crystal & space group & case & theory & result \\
\hline
barium americium tantalum oxide Ba2AmTaO6 & No. 12 & - & r2SCAN meta-GGA & magnetization M 0.60 Bohr magnetons per atom \\
Sr3Mn2O5Cl2 & No. 139 & - & r2SCAN+U & colour parameter L* 39; colour parameter a* 9; CIELAB yellow-blue coordinate b* 0.00; CIELAB chroma 9 \\
Mg5AgGa2 & Pbam & - & r2SCAN meta-GGA & absorptive part of the interband relative permittivity at 3 eV 7.8; absorptive part of the interband relative permittivity at 5 eV 1.6 \\
BaSiO3 & No. 2 & - & r2SCAN meta-GGA & V/N 16.2 Å³ per atom \\
Cu5Au4Zn2 & P2/m & - & r2SCAN meta-GGA & ρλ along the worst axis 12.7 ×10⁻¹⁶ Ω m² \\
palladium gold arsenide Pd8AuAs2 & No. 12 & - & r2SCAN meta-GGA & reflectivity at 450 nm 53 %; reflectivity at 550 nm 55 %; reflectivity at 633 nm 57 %; reflectivity at 650 nm 58 % \\
intermetallic RbK3Cd2Sn2 & No. 6 & Mössbauer signal from 119Sn nuclei & r2SCAN meta-GGA & mean IS (vs. CaSnO3 or SnO2) 2.07 mm/s \\
Ba2CuIrO6 & I4/m & - & r2SCAN meta-GGA & V/N 13.3 Å³ per atom \\
FrNa2Be6(BO3)5 & No. 5 & - & r2SCAN meta-GGA & energy spacing of the two uppermost valence bands 0.00 eV \\
intermetallic IrPdZnAl & No. 99 & - & r2SCAN meta-GGA & number of electrons in occupied 3p states per Al atom 2.3; occupied Al 3p band center relative to the Fermi level -4.85 eV \\
Fr2VSe2S & No. 12 & - & r2SCAN+rVV10 & hole eff. mass (b direction) 2.4 m_e; hole effective mass at 8° from the c axis 34 m_e \\
cobalt gallium germanide Co2GaGe & No. 123 & - & r2SCAN meta-GGA & plasma energy ħω_p 5.44 eV; rms band velocity at the Fermi level 6.69 ×10⁵ m/s; ρ·λ 11.6 ×10⁻¹⁶ Ω m²; minimum plasma frequency 5.22 eV; maximum plasma frequency 5.54 eV; ρλ product along the best axis 11.2 ×10⁻¹⁶ Ω m² \\
platinum sulfide Pt2S3 & No. 166 & - & r2SCAN+rVV10 & reflectivity at 450 nm 48 %; reflectivity at 550 nm 50 %; reflectivity at 633 nm 49 %; reflectivity at 650 nm 48 % \\
scandium manganese aluminum germanide ScMn6AlGe5 & No. 187 & - & r2SCAN meta-GGA & stiffness coefficient c11 197 GPa; stiffness coefficient c12 35.1 GPa; stiffness coefficient c13 49.4 GPa; stiffness coefficient c33 262 GPa; stiffness coefficient c44 80.3 GPa \\
intermetallic Sr2Cu3Ga5 & No. 115 & - & r2SCAN meta-GGA & plasma energy ħω_p 4.90 eV; rms band velocity at the Fermi level 7.25 ×10⁵ m/s; ρ·λ 16.0 ×10⁻¹⁶ Ω m²; minimum plasma frequency 2.37 eV; maximum plasma frequency 5.76 eV; ρλ product along the best axis 11.8 ×10⁻¹⁶ Ω m² \\
Ba6Bi2SbP & No. 14 & - & r2SCAN+SOC & VB spin splitting 0.00 meV; valence-band linear Rashba/Dresselhaus spin-splitting coefficient 0.00 eV Å; spin splitting of the conduction band 0.00 meV; conduction-band spin-splitting coefficient α 0.00 eV Å \\
intermetallic LaPt4Sn2 & No. 140 & - & r2SCAN meta-GGA & mean imaginary dielectric constant ε₂ due to interband transitions at wavelengths of 800 to 2500 nm 24 \\
intermetallic SrIrPtGa2 & No. 129 & - & r2SCAN meta-GGA & stiffness coefficient c11 164 GPa; stiffness coefficient c12 77.0 GPa; stiffness coefficient c13 95.0 GPa; stiffness coefficient c33 154 GPa; stiffness coefficient c44 40.5 GPa; stiffness coefficient c66 38.9 GPa \\
barium copper silver arsenide Ba2CuAgAs2 & No. 187 & - & r2SCAN+rVV10 & me* 0.50 m_e \\
intermetallic Sc4MgIr5 & No. 123 & - & r2SCAN meta-GGA & reflectance dip wavelength 410 nm; reflectance at the local minimum of the reflection spectrum 31 % \\
potassium americium fluoride KAm2F8 & No. 12 & - & HSE06 hybrid DFT & theoretical electronic band gap 0.19 eV \\
intermetallic CaMg6In4 & No. 187 & - & r2SCAN meta-GGA & absorptive part of the interband relative permittivity at 3 eV 9.1; absorptive part of the interband relative permittivity at 5 eV 2.0 \\
CePdAs & P63/mmc & - & r2SCAN meta-GGA & reflectivity at 450 nm 40 %; reflectivity at 550 nm 48 %; reflectivity at 633 nm 52 %; reflectivity at 650 nm 52 % \\
CaBiS2Cl & No. 12 & - & r2SCAN shifted to the HSE06 gap+SOC & long-wavelength limit of the optical refractive index n∞ 2.48; ε∞ 6.17; refractive index at 589 nm 2.73; optical anisotropy Δn in the long-wavelength limit 0.356; birefringence at 589 nm 0.556; optical absorption edge at 1 μm⁻¹ (direct transitions only) 2.62 eV \\